We ran r2SCAN meta-GGA on interstitial chlorine diffusion in tetragonal Nb₄N₃ (space group I4/mmm) (on the way Cl takes a site of N and pushes that atom out, at the highest saddle for diffusion in three dimensions, Cl next to 4 Nb and 2 N, host Nb/N displaced off the lattice sites) and found that its d_min(Cl-Nb) is 2.20 Å, its d_min(Cl-N) is 2.50 Å, its Cl–vacancy distance (vacancy on the nearest ideal Nb site) is 1.44 Å, its d(Cl–nearest vacant N site) is 1.6 Å and its Cl jump distance is 3.10 Å.